We ran LDA on trigonal Cd2FeClBr5 (space group P3m1, No. 156) ((0001) in-plane biaxial strain of -0.75%) and found that its density of states within about 0.2 eV of the Fermi energy is 0.596 states/eV per atom, its near-EF spin polarization is -100 % and its maximum local spin moment is 3.352 μ_B.
When hexagonal Mn4HgPb (space group P-6m2, No. 187) ((10-10) in-plane biaxial strain of -2.4%) is calculated with PBEsol, the density of states within about 0.2 eV of the Fermi energy is 0.942 states/eV per atom, the near-EF spin polarization is 15.74 %, the maximum local spin moment is 3.314 μ_B and the mean biaxial stress (tension positive) is -3.210 GPa.
We ran r2SCAN on PdCoOSe (space group R3m) and found that its density of states within about 0.2 eV of the Fermi energy is 0.444 states/eV per atom and its avg. Fermi velocity vF is 2.832 10⁵ m/s.
We ran PBE on orthorhombic ZrTaGe2 (space group Pmm2, No. 25) (fixed ZrTaSi2 cell) (remark: doubtful: the average over energy may be far from the value at the Fermi level itself, and can even change the other way) and found that its density of states within about 0.2 eV of the Fermi energy is 0.499 states/eV per atom.
We ran PBE on trigonal Hf2ZrC2N (space group P-3m1, No. 164) and found that its density of states within about 0.2 eV of the Fermi energy is 0.163 states/eV per atom.
We ran LAK on trigonal W4MoCAs4 (space group P3m1, No. 156) ((11-20) in-plane biaxial strain of -0.75%) and found that its density of states within about 0.2 eV of the Fermi energy is 0.347 states/eV per atom.
When PdF2 (space group P42/mnm) (on the lattice of NiF2) is calculated with PBEsol, the density of states within about 0.2 eV of the Fermi energy is 0.656 states/eV per atom.
When rutile tantalum(IV) oxide (space group P42/mnm, No. 136) ((001) in-plane biaxial strain of +1%) is calculated with PBE, the density of states within about 0.2 eV of the Fermi energy is 0.388 states/eV per atom, the strain-induced change in total energy is 2.965 meV per atom and the mean biaxial stress (tension positive) is 4.279 GPa.
When MoSi2-type Au2Al (space group I4/mmm) is calculated with PBE, the density of states within about 0.2 eV of the Fermi energy is 0.241 states/eV per atom and the avg. Fermi velocity vF is 11.37 10⁵ m/s.
When rhombohedral ScNbPS2 (space group R3m, No. 160) ((0001) in-plane biaxial strain of -0.5%) is calculated with r2SCAN, the density of states within about 0.2 eV of the Fermi energy is 0.423 states/eV per atom.
When TiTaC2 (space group P-6m2) is calculated with PBEsol, the density of states within about 0.2 eV of the Fermi energy is 0.291 states/eV per atom and the avg. Fermi velocity vF is 6.013 10⁵ m/s.
When HfTi4N5 (space group Immm) is calculated with LDA, the density of states within about 0.2 eV of the Fermi energy is 0.398 states/eV per atom.
We ran r2SCAN on tetragonal ordered In0.75Ga0.25P (space group I-42m, No. 121) (fixed In3GaSe4 cell) and found that its density of states within about 0.2 eV of the Fermi energy is 0.896 states/eV per atom.
We ran PBEsol on trigonal Ni2Al (space group P-3m1, No. 164) (+4.5% [11-20] uniaxial strain) and found that its density of states within about 0.2 eV of the Fermi energy is 0.509 states/eV per atom, its strain-induced change in total energy is 4.888 meV per atom and its longitudinal stress in uniaxial tension (+) or compression (−) is 5.167 GPa.
When tetragonal Co3Ni3Sb2 (space group P4mm, No. 99) is calculated with PBEsol, the density of states within about 0.2 eV of the Fermi energy is 0.748 states/eV per atom, the near-EF spin polarization is -23.67 % and the maximum local spin moment is 0.546 μ_B.
We ran PBEsol on SnGe3 (space group P-4m2) and found that its density of states within about 0.2 eV of the Fermi energy is 0.055 states/eV per atom.